{"formula": "ScV2B6", "sg": "P6/mmm", "case": "P6/mmm order with 50% unlike pairs", "xc": "LAK", "DOS near E_F (about ±0.4 eV) [states/eV per atom]": 0.298}